non-crystalline In-Ga oxide of metal composition In:Ga = 2:1, O atom (bonded to 2 In and 1 Ga at 1.90 to 2.30 Å), melt-quench model no. 7, without defects
functional: HSE06 on r²SCAN geometries
remark: such values missed their lab check; a learned potential made the glass; the sign means little, as η is near 1
nuclear quadrupole coupling constant C_Q of ¹⁷O: -3.51 MHz

non-crystalline In-Ga oxide of metal composition In:Ga = 1:5, O atom (bonded to 2 In and 1 Ga; 2.61 Å from the defect) at an O vacancy holding one H (charge -1; as H on metal; the missing O was bonded to 1 In and 2 Ga; nearest metals Ga at 1.6 Å, In at 1.7 Å, Ga at 2.2 Å, Ga at 3.3 Å and In at 3.4 Å)
functional: r2SCAN
remark: such values missed their lab check; a learned potential made the glass; metals trap two of the electrons, and in HSE06 such forms are almost never as stable as charge +1; includes a lasting rearrangement of the glass
nuclear quadrupole coupling constant C_Q of ¹⁷O: 4.64 MHz
quadrupolar asymmetry: 0.74

amorphous InGaZnO_x (In/Ga/Zn molar ratio 2/1/2), O atom (bonded to 2 In and 1 Zn at 1.90 to 2.08 Å), melt-quench model no. 5, without defects
functional: r2SCAN
remark: such values missed their lab check; a learned potential made the glass
nuclear quadrupole coupling constant C_Q of ¹⁷O: 4.34 MHz
quadrupolar asymmetry: 0.35

amorphous InGaZnO_x (In/Ga/Zn molar ratio 2/1/3), O atom (bonded to 2 In and 2 Zn; 2.80 Å from the defect) at an O vacancy (charge 0; the missing O was bonded to 2 In, 1 Ga and 1 Zn; nearest metals In at 2.3 Å, In at 2.4 Å, Zn at 2.5 Å, Ga at 3.0 Å and Zn at 3.2 Å)
functional: r2SCAN
remark: such values missed their lab check; a learned potential made the glass
nuclear quadrupole coupling constant C_Q of ¹⁷O: 2.73 MHz
quadrupolar asymmetry: 0.41

amorphous InGaZnO_x (In/Ga/Zn molar ratio 1/1/4), O atom (bonded to 1 In, 1 Ga and 2 Zn; 3.27 Å from the defect) at an O vacancy with one H 3.4 Å away (charge -1; as H on metal; the missing O was bonded to 1 Ga and 2 Zn; the metals nearest to the vacant site are Zn at 1.6 Å, Zn at 1.7 Å, Zn at 2.1 Å, Zn at 2.2 Å and Zn at 3.3 Å)
functional: HSE06 on r²SCAN geometries
remark: such values missed their lab check; a learned potential made the glass; it may ionize in a larger cell; metals trap two of the electrons, and in HSE06 such forms are almost never as stable as charge +1; includes a lasting rearrangement of the glass; the sign means little, as η is near 1
nuclear quadrupole coupling constant C_Q of ¹⁷O: -3.42 MHz

non-crystalline In-Ga oxide of metal composition In:Ga = 1:2, O atom (bonded to 2 Ga; 3.30 Å from the defect) at an O vacancy holding one H (charge +1; as H on metal; the missing O was bonded to 3 Ga; nearest metals Ga at 1.9 Å, Ga at 2.3 Å, Ga at 2.7 Å, Ga at 2.9 Å and Ga at 2.9 Å)
functional: r2SCAN
remark: such values missed their lab check; a learned potential made the glass
nuclear quadrupole coupling constant C_Q of ¹⁷O: -6.95 MHz
quadrupolar asymmetry: 0.43

amorphous Ga-Zn oxide (Ga:Zn = 1:1), O atom (bonded to 2 Ga and 1 Zn; 2.35 Å from the defect) at interstitial H (charge -1; as a hydroxyl; nearest metals Ga at 2.4 Å, Ga at 2.6 Å, Zn at 2.7 Å, Ga at 2.8 Å and Ga at 2.8 Å)
functional: HSE06 on r²SCAN geometries
remark: such values missed their lab check; a learned potential made the glass; metals trap two of the electrons
nuclear quadrupole coupling constant C_Q of ¹⁷O: 4.54 MHz

non-crystalline In-Ga oxide of metal composition In:Ga = 1:1, O atom (bonded to 1 In and 2 Ga; 2.51 Å from the defect) at an O vacancy (charge +2; the missing O was bonded to 3 Ga; nearest metals Ga at 2.0 Å, Ga at 2.2 Å, Ga at 2.3 Å, Ga at 3.2 Å and In at 3.5 Å)
functional: r2SCAN
remark: such values missed their lab check; a learned potential made the glass
nuclear quadrupole coupling constant C_Q of ¹⁷O: 6.07 MHz
quadrupolar asymmetry: 0.54

non-crystalline InGaZnO₄ formed by cooling at 3 kelvin per picosecond, O atom (neighbours Ga at 1.86 Å (which has 4 O), Ga at 1.87 Å (5 O), In at 2.17 Å (6 O); 2.9 Å from the defect) at an O vacancy holding one H (charge +1; as H on metal; the missing O was bonded to 1 In, 1 Ga and 1 Zn; nearest metals Zn at 1.8 Å, In at 2.0 Å, Ga at 2.5 Å, Ga at 3.3 Å and In at 3.7 Å)
functional: HSE06 on r²SCAN geometries
remark: such values missed their lab check; a learned potential made the glass; the sign means little, as η is near 1
nuclear quadrupole coupling constant C_Q of ¹⁷O: 4.29 MHz
quadrupolar asymmetry: 0.99

non-crystalline In-Ga oxide of metal composition In:Ga = 3:1, O atom (bonded to 3 In and 1 Ga; 3.81 Å from the defect) at interstitial H (charge -1; as H on metal; nearest metals In at 1.9 Å, In at 1.9 Å, In at 2.4 Å, In at 3.1 Å and In at 3.2 Å)
functional: r2SCAN
remark: such values missed their lab check; a learned potential made the glass; usually not the lowest form at this charge
nuclear quadrupole coupling constant C_Q of ¹⁷O: -1.75 MHz
quadrupolar asymmetry: 0.85

amorphous Ga-Zn oxide (Ga:Zn = 5:1), O atom (bonded to 2 Ga and 1 Zn; 3.13 Å from the defect) at an O vacancy (charge +2; the missing O was bonded to 3 Ga; nearest metals Ga at 1.7 Å, Ga at 2.4 Å, Ga at 2.7 Å, Ga at 2.9 Å and Ga at 3.2 Å)
functional: LAK on r²SCAN geometries
remark: such values missed their lab check; a learned potential made the glass
nuclear quadrupole coupling constant C_Q of ¹⁷O: 5.98 MHz

amorphous InGaZnO_x (In/Ga/Zn molar ratio 5/1/3), O atom (bonded to 3 In and 1 Zn; 3.70 Å from the defect) at an O vacancy holding one H (charge -1; as H on metal; the missing O was bonded to 4 In; nearest metals In at 1.8 Å, In at 1.9 Å, In at 2.1 Å, In at 2.8 Å and Ga at 3.7 Å)
functional: r2SCAN
remark: such values missed their lab check; a learned potential made the glass; it may ionize in a larger cell; metals trap two of the electrons, and in HSE06 such forms are almost never as stable as charge +1
nuclear quadrupole coupling constant C_Q of ¹⁷O: -1.00 MHz
quadrupolar asymmetry: 0.76

amorphous Ga-Zn oxide (Ga:Zn = 2:1), O atom (bonded to 1 Ga and 2 Zn; 2.75 Å from the defect) at interstitial H (charge +1; as a hydroxyl; nearest metals Ga at 2.3 Å, Zn at 2.6 Å, Zn at 2.6 Å, Ga at 3.1 Å and Zn at 3.1 Å)
functional: LAK on r²SCAN geometries
remark: such values missed their lab check; a learned potential made the glass
nuclear quadrupole coupling constant C_Q of ¹⁷O: -5.02 MHz

non-crystalline Ga-Zn oxide of metal composition Ga:Zn = 1:2, O atom (bonded to 4 Zn; to 1 Ga and 3 Zn without the defect; 3.96 Å from the defect) at interstitial H (charge -1; as a hydroxyl; nearest metals Ga at 2.3 Å, Ga at 2.5 Å, Ga at 2.5 Å, Zn at 3.0 Å and Zn at 3.5 Å)
functional: HSE06 on r²SCAN geometries
remark: such values missed their lab check; a learned potential made the glass; metals trap two of the electrons, and in HSE06 such forms are almost never as stable as charge +1
nuclear quadrupole coupling constant C_Q of ¹⁷O: -0.89 MHz

amorphous InGaZnO_x (In/Ga/Zn molar ratio 4/1/1), O atom (bonded to 1 In and 2 Ga at 1.83 to 2.12 Å), melt-quench model no. 5, without defects
functional: r2SCAN
remark: such values missed their lab check; a learned potential made the glass
nuclear quadrupole coupling constant C_Q of ¹⁷O: 3.88 MHz
quadrupolar asymmetry: 0.84

amorphous InGaZnO_x (In/Ga/Zn molar ratio 1/4/1), O atom (bonded to 3 Ga at 1.84 to 1.89 Å), melt-quench model no. 3, without defects
functional: r2SCAN
remark: such values missed their lab check; a learned potential made the glass
nuclear quadrupole coupling constant C_Q of ¹⁷O: 5.79 MHz
quadrupolar asymmetry: 0.04

non-crystalline In-Zn oxide of metal composition In:Zn = 1:5, O atom (bonded to 1 In and 3 Zn; 3.86 Å from the defect) at an O vacancy holding two H (charge +2; as one H on metal and a hydroxyl; the missing O was bonded to 2 In and 2 Zn; nearest metals Zn at 1.9 Å, Zn at 1.9 Å, In at 2.6 Å, In at 2.9 Å and Zn at 3.3 Å)
functional: HSE06 on r²SCAN geometries
remark: such values missed their lab check; a learned potential made the glass
nuclear quadrupole coupling constant C_Q of ¹⁷O: 1.69 MHz

non-crystalline In-Zn oxide of metal composition In:Zn = 1:2, O atom (bonded to 3 In and 1 Zn; to 3 In and 2 Zn without the defect; 3.13 Å from the defect) at an O vacancy (charge 0; the missing O was bonded to 2 In and 2 Zn; nearest metals Zn at 2.1 Å, Zn at 2.2 Å, In at 2.3 Å, In at 2.6 Å and Zn at 3.3 Å)
functional: HSE06 on r²SCAN geometries
remark: such values missed their lab check; a learned potential made the glass
nuclear quadrupole coupling constant C_Q of ¹⁷O: -1.47 MHz

amorphous In-Ga-Zn oxide (In:Ga:Zn = 3:1:1), O atom (bonded to 3 In and 1 Zn; 2.79 Å from the defect) at an O vacancy with one H 2.9 Å away (charge -1; as H on metal; the missing O was bonded to 2 In, 1 Ga and 1 Zn; the metals nearest to the vacant site are In at 1.4 Å, Ga at 1.7 Å, In at 2.5 Å, Zn at 2.5 Å and In at 3.6 Å)
functional: HSE06 on r²SCAN geometries
remark: such values missed their lab check; a learned potential made the glass; metals trap two of the electrons, and in HSE06 such forms are almost never as stable as charge +1
nuclear quadrupole coupling constant C_Q of ¹⁷O: 3.04 MHz

amorphous InGaZnO_x (In/Ga/Zn molar ratio 3/2/1), O atom (bonded to 3 In and 1 Ga; 3.08 Å from the defect) at an O vacancy (charge 0; the missing O was bonded to 3 In and 1 Ga; nearest metals Ga at 1.6 Å, In at 2.0 Å, In at 2.6 Å, In at 2.6 Å and In at 3.6 Å)
functional: LAK on r²SCAN geometries
remark: such values missed their lab check; a learned potential made the glass
nuclear quadrupole coupling constant C_Q of ¹⁷O: -2.21 MHz

non-crystalline In-Zn oxide of metal composition In:Zn = 1:1, O atom (bonded to 3 In and 1 Zn; 3.70 Å from the defect) at an O vacancy (charge +2; the missing O was bonded to 1 In and 2 Zn; nearest metals Zn at 2.1 Å, Zn at 2.1 Å, In at 2.5 Å, In at 3.4 Å and Zn at 3.5 Å)
functional: r2SCAN
remark: such values missed their lab check; a learned potential made the glass
nuclear quadrupole coupling constant C_Q of ¹⁷O: 3.22 MHz
quadrupolar asymmetry: 0.67

amorphous In-Ga-Zn oxide (In:Ga:Zn = 1:3:6), O atom (bonded to 2 Ga and 1 Zn; 3.23 Å from the defect) at an O vacancy (charge 0; the missing O was bonded to 1 Ga and 3 Zn; nearest metals Zn at 1.5 Å, Ga at 2.2 Å, Zn at 2.4 Å, Zn at 2.6 Å and Ga at 3.1 Å)
functional: LAK on r²SCAN geometries
remark: such values missed their lab check; a learned potential made the glass; it may ionize in a larger cell
nuclear quadrupole coupling constant C_Q of ¹⁷O: 4.06 MHz

amorphous InGaZnO_x (In/Ga/Zn molar ratio 1/2/1), O atom (bonded to 2 In and 1 Ga; 2.54 Å from the defect) at an O vacancy (charge +2; the missing O was bonded to 1 In and 2 Ga; nearest metals In at 2.4 Å, Ga at 2.4 Å, Zn at 2.7 Å, Zn at 2.8 Å and Zn at 3.0 Å)
functional: LAK on r²SCAN geometries
remark: such values missed their lab check; a learned potential made the glass
nuclear quadrupole coupling constant C_Q of ¹⁷O: 5.73 MHz

amorphous InGaZnO_x (In/Ga/Zn molar ratio 10/1/1), O atom (bonded to 4 In at 2.15 to 2.29 Å), melt-quench model no. 5, without defects
functional: HSE06 on r²SCAN geometries
remark: such values missed their lab check; a learned potential made the glass
nuclear quadrupole coupling constant C_Q of ¹⁷O: -2.77 MHz